Calculations on YInGeMoS8 in I-4m2 with PBEsol (remark: doubtful: the cell and its end members may not have kept one structure) yield an Y2GeMoS8–In2GeMoS8 mixing energy (I-4m2 endmembers as reference) of 46.28 meV per atom.